Simulation summary

Q: What does PBE+D3(BJ) give for the (010) face of wurtzite-derived N2SiZn (12.6 Å thick)?
A: The ionization potential (IP) is 6.00 eV.

Q: What does PBE give for the (100) surface of TiNbGe2Si2 (space group C2) (6.4 Å film)?
A: The N(E) within ~0.2 eV of EF is 0.556 states/eV per atom.